First-principles data

Task: estimate the DFT-PBEsol result for a neutral Pt-site vacancy (next to 4 Au and 8 Pt) in AuPt$_{3}$ (Pmmm) (32-atom cell, Pt-rich).
Answer: defect formation enthalpy ΔH$_{f}$ 0.92 eV

Task: estimate the DFT-r2SCAN result for LaCu2InGe (P4/nmm).
Answer: N(E) within ~0.2 eV of E$_{F}$ 0.394 states/eV per atom

Task: estimate the SevenNet-l3i5 (machine-learned potential) result for Ni-site Co in In$_{2}$NiY (Cmcm) (1 in 8).
Answer: substitutional energy 0.49 eV

Task: estimate the DFT-HSE06 result for the (100) surface of Rb3Mn2Br7 (I4/mmm) (7.9 Å film) (remark: not the ground state).
Answer: computed E$_{gap}$ 3.20 eV

Task: estimate the SevenNet-l3i5 (machine-learned potential) result for a neutral Zn-site vacancy in ZnRh$_{2}$Mg$_{2}$ (P4/mbm) (40-atom cell, from the pure elements).
Answer: defect formation enthalpy ΔH$_{f}$ 2.05 eV

Task: estimate the r2SCAN+SOC result for BiGaZn (F-43m).
Answer: computed gap between the highest occupied and lowest unoccupied levels 0.048 eV

Q: What does DFT-HSE06 give for the (11-20) surface of HgZnO2 (R-3m) (8.0 Å film)?
A: The computed direct gap E$_{g}$,dir is 2.692 eV.

Task: estimate the DFT-PBEsol result for ZnHf$_{2}$C (R-3m).
Answer: E$_{f}$ -0.61 eV/atom

Q: What does MACE-MPA-0 (machine-learned potential) give for B-site Ga in nickel monoboride (NiB) (C2/c) (1 in 16)?
A: The substitutional energy is 1.74 eV.

Task: estimate the DFT-HSE06 result for a neutral S vacancy (site 2 of 4) in HgZn3S2Se2 (P3m1) (48-atom cell).
Answer: computed widest gap in the density of states around E$_{F}$ 0.915 eV and computed gap between the highest occupied and lowest unoccupied levels 0.915 eV

Q: What does DFT-HSE06 give for double perovskite OsScCa$_{2}$O$_{6}$ (remark: not the ground state)?
A: The computed widest gap in the density of states around E$_{F}$ is 1.813 eV and the computed gap between the highest occupied and lowest unoccupied levels is 1.813 eV.

Task: estimate the MGGAC result for the (110) surface of Y3Au2Zn (P4/mmm) (10.1 Å film).
Answer: work function Φ 3.55 eV

Q: What does DFT-HSE06 give for a (100) film of FeCo4Ge (about 15 Å thick (on the ordered crystal's own axes))?
A: The computed E$_{gap}$ is 0.00 eV.

Q: What does DFT-r2SCAN give for Cu$_{4}$Pd$_{3}$ (Fmmm)?
A: The a is 3.932 Å, the unit-cell edge length b is 3.929 Å, the lattice parameter c is 23.59 Å, the ρ$_{calc}$ is 10.45 g/cc, the mean nearest-neighbour distance is 2.522 Å and the avg. distance from Pd to its 13 NNs is 2.743 Å.

Task: estimate the DFT (LDA) result for Pb-site In in a sheet of Pb$_{2}$CaO$_{2}$Cl$_{2}$ (1 in 10).
Answer: total spin magnetic moment of the cell 1 μ_B and largest local magnetic moment (spin contribution) 0.674 μ_B

Task: estimate the DFT-PBEsol result for Mn$_{3}$MoCr$_{2}$Fe$_{6}$ (Immm).
Answer: avg. distance from Mo to its 8 NNs 2.484 Å

Q: What does DFT-HSE06 give for a (100)-oriented surface of AlIr$_{2}$HfSr (I-4m2) (17.0 Å film) (remark: doubtful: it includes the strain energy of another functional's geometry)?
A: The surface energy per unit area is 1.39 J/m^2.

Task: estimate the DFT-PBEsol result for CoPSe (P21/c) (remark: without LO-TO splitting).
Answer: maximum zone-center phonon frequency (no LO-TO splitting) 430 cm-1

Q: What does DFT-HSE06 give for La-site Ba (next to 4 Pd and 8 Si) in PdLa$_{2}$Si$_{3}$ (Fmmm) (1 in 8)?
A: The N(E) within ~0.4 eV of E$_{F}$ is 0.372 states/eV per atom.

Task: estimate the rVV10 result for a 2D slab of ordered SnMoS$_{2.5}$Se$_{1.5}$ (Cm) (1 layer) (remark: doubtful).
Answer: ionization potential (IP) 5.55 eV

Q: What does MACE-MPA-0 (machine-learned potential) give for a (111)-oriented surface of ZnCu$_{3}$ (Pm-3m) (6.3 Å film)?
A: The surface energy per unit area is 1.07 J/m^2.

Q: What does r2SCAN+SOC give for the (110) surface of half-Heusler TiIrAs (F-43m) (4.2 Å film)?
A: The electron affinity (EA) is 3.96 eV.

Q: What does DFT-r2SCAN give for Ga$_{4}$RhSc$_{5}$ (P4/mmm)?
A: The a is 3.327 Å, the lattice parameter c is 16.49 Å, the ρ$_{calc}$ is 5.521 g/cc, the mean nearest-neighbour distance is 2.863 Å and the smallest interatomic separation is 2.803 Å.

Q: What does DFT-r2SCAN give for a (010)-oriented surface of AlZn$_{2}$Rh$_{3}$ (Cmmm) (18.9 Å film)?
A: The work function Φ is 4.83 eV.